(In, Ta) co-doped rutile TiO$_2$ with 1 In and 1 Ta on Ti sites in 16 formula units, lowest in energy of the arrangements tried, relaxed to σ$_{ij}$ = 0, Cm space group; r2SCAN+rVV10 (remark: not checked against measurements; the rutile cell can't hold a distortion that may lower it); average bond length d$_{av}$ of Ti: 1.956 angstrom; shortest bond distance involving titanium: 1.846 angstrom; effective co-ordination number of titanium: 5.9; maximum Ti displacement from the ideal position: 0.08 angstrom; average bond length d$_{av}$ of In: 2.111 angstrom; shortest bond distance involving indium: 2.100 angstrom
SiH$_3$SiHSiH$_3$ on Ni-terminated δ-Ni$_2$Si(100) (b < a < c setting) with 13.4 Si nm⁻² preadsorbed, slab cell with a surface area of 1.05 nm²; rev-vdW-DF2 (remark: the surface itself rearranges); net Bader charge of the adsorbate: 0.07 e; adsorption-induced work function change: -0.32 eV; ω$_{max}$ of the adsorbate (harmonic): 2157 cm^-1
amorphous gallium-zinc oxide (1:2 Ga:Zn), O atom (bonded to 4 Zn; 3.09 Å from the defect) at an O vacancy (charge +2; the missing O was bonded to 1 Ga and 2 Zn; nearest metals Zn at 1.9 Å, Ga at 2.2 Å, Zn at 2.6 Å, Ga at 3.2 Å and Ga at 3.9 Å); r2SCAN (remark: not checked against measurements; a learned potential made the glass; includes a lasting rearrangement of the glass; without the cell's charged background, about 0.2 eV higher per unit of positive charge; with the core hole its sign may differ); initial-state O 1s core-level shift (CLS) from the mean O binding energy in the defect-free film: -0.76 eV; initial-state ΔBE(O 1s) vs. the same atom without the defect: 0.15 eV
pristine Ir(111) slab, band of the antisymmetric deformation of CH3 bonded to Al and Ir (the lower in wavenumber of 2 such; one mode per cell) at the reacting site before the step Cl* + AlMe2* → AlMe2Cl (earlier: AlMe2Cl monomer dissociates at its bond to Cl), 1.0 nm² per periodic cell; PBEsol (remark: such values missed their lab check in r2SCAN+rVV10); harmonic frequency ω: 1336 cm^-1
amorphous gallium-zinc oxide (1:5 Ga:Zn), O atom (bonded to 4 Zn; 2.74 Å from the defect) at an O vacancy holding one H (charge -1; as H on metal; the missing O was bonded to 4 Zn; nearest metals Zn at 1.6 Å, Zn at 1.8 Å, Zn at 1.8 Å, Zn at 2.5 Å and Zn at 3.4 Å); HSE06 on r2SCAN geometries (remark: such values missed their lab check; a learned potential made the glass; metals trap two of the electrons, and in HSE06 such forms are almost never as stable as charge +1); ¹⁷O NMR quadrupolar coupling parameter C_Q: -2.87 MHz
zinc-blende indium(III) phosphide [F-43m], (Si$_{In}$–H$_{i}$) defect complex, charge +1, spin 1/2, about C3v symmetry, nucleus: Si with 1 H at 1.75 Å and 3 P at 2.27 Å, part of the defect, 3.33 Å from the atom with the most spin; DD-PBE0 on HSE06 geometries (remark: this charge is never the stable one; the isotropic part lacks core polarization); isotropic ²⁹Si hyperfine parameter A$_{iso}$: -358 MHz; ²⁹Si dipolar hyperfine coupling T (A∥ = a$_{iso}$ + 2T): -42.2 MHz
N out-diffusion at the Cu(100) surface, most weakly bound atom of a 5.1 atoms/nm² N adlayer (3 per cell), the rest remaining adsorbed, from its most stable site at a depth of 2.15–4.3 Å to its most stable subsurface site within 2.15 Å of the surface; BEEF-vdW on rescaled rev-vdW-DF2 geometries (remark: not checked against measurements); overall energy barrier without zero-point correction: 0.96 eV
amorphous indium-zinc oxide (1:5 In:Zn), O atom (bonded to 2 In and 2 Zn at 1.95 to 2.25 Å), undefected host, quenched structure no. 6; HSE06 on r2SCAN geometries (remark: such values missed their lab check; a learned potential made the glass; the sign means little, as η is near 1); ¹⁷O NMR quadrupolar coupling parameter C_Q: -2.30 MHz
Si(100)-(2×1) with one OH–H pair on every dimer, OH all on the same side of the row, recoil ejection of Si from the surface, out-of-plane outward kick to Si, surface bonds 4 Si-Si, 3.26 Å below the highest atom, 1.18 nm² cell, T 0 K; r2SCAN+rVV10 on r2SCAN geometries (remark: the same calculation in r2SCAN missed its lab check on differences between elements' cohesive energies); energy cost of removing a neutral silicon atom with all atomic positions fixed: 9.18 eV
MgO [Fm-3m], Ga on Mg's site next to Li on Mg's site, charge +1, spin 1/2, about Cs symmetry, nucleus: O with 5 Mg at 2.06 to 2.10 Å and 1 Li at 2.10 Å, 2.98 Å from the atom with the most spin, mean of 2 alike; PBEsol on HSE06 geometries (remark: HSE06, which gave the structure, may spread the hole too far); a$_{iso}$(¹⁷O): -2.24 MHz; anisotropic part b of the ¹⁷O hyperfine interaction (A∥ = a$_{iso}$ + 2b): -9.37 MHz; ¹⁷O NQCC: -1.03 MHz; local spin population from Voronoi analysis: 0.061 electrons
glassy As$_2$Se$_3$, reaction As-As + H2 → As-H + H-As of one molecule with one As-As bond, selected As–As bond, r = 2.54 Å, low TS energy, attacked As bound to 2 Se and 1 As, leaving As bound to 2 Se and 1 As at 84° and 99° to the bond; r2SCAN+rVV10 (remark: this method missed its lab check on reaction energies; a learned potential made the glass); energy of the product minus that of the free molecule plus the empty glass: 0.76 eV
cubic AlSc [Pm-3m], freestanding 1.07 nm thick membrane with (111) surface orientation, made, 11-atomic-layer slab with two Al-terminated surfaces; r2SCAN (remark: this method missed its lab check on elements' work functions); work function: 4.63 eV
β-Ga2O3 [C2/m], Se on O's site, threefold (two octahedral Ga neighbors) O site, charge +2, Se relaxed off the site, no free-carrier scattering, 1e20 defects/cm³, axes b < c < a; PBEsol (partly with r2SCAN force constants) + T-matrix and Boltzmann transport (remark: the same calculation in r2SCAN missed its lab check on dopants that give free carriers; the defect's scattering is probably a little low); κ$_{ph}$ (∥ a, 300 K): 9.43 W m-1 K-1; κ$_L$ along b at 300 K: 14.0 W m-1 K-1; κ$_{ph}$ (⊥ ab, T = 300 K): 12.0 W m-1 K-1
N_Si point defect near the HfO$_2$/Si(001) interface, 2.1 Å into the silicon from its upper (001) interface with HfO$_2$ (interface 1); TASK (remark: one site in one model; includes a wider rearrangement of the stack; the same calculation in HSE06 missed its lab check); ε(0/-1) − E$_{VBM}$, Si: 0.56 eV
polar orthorhombic hafnia [Pca2$_1$], (N$_{O}$–Sc$_{Hf}$) defect complex, charge +3, spin 1/2, on the O site with 3 Hf at a mean 2.10 Å, about C1 symmetry, nucleus: O with 4 Hf at 2.11 to 2.34 Å, 3.61 Å from the atom with the most spin; DD-PBE0 on HSE06 geometries (remark: the electron may be partly the host's own); a$_{iso}$(¹⁷O): -3.23 MHz; anisotropic part b of the ¹⁷O hyperfine interaction (A∥ = a$_{iso}$ + 2b): -1.64 MHz; ¹⁷O NQCC: 0.93 MHz; local spin population from Voronoi analysis: 0.009 electrons
orthorhombic (Pca2_1) Hf$_{0.5}$Zr$_{0.5}$O$_2$(001) ferroelectric capacitor with Ti-terminated TiN(111) electrodes at zero bias, 8 cation planes thick, ordered alloy, rock-salt TiN strained to fit the film, abrupt single-domain model, polarization counted from cubic fluorite, with 1/2 O added and 1/2 H added for each outermost cation at its top interface, at the bottom electrode; PBEsol with a finer k-mesh on r2SCAN+rVV10 geometries (remark: the same calculation in r2SCAN+rVV10 missed its lab check; includes any change in the interface's bonding); switching-induced shift of the electron injection barrier (P away from minus toward the electrode): 0.49 eV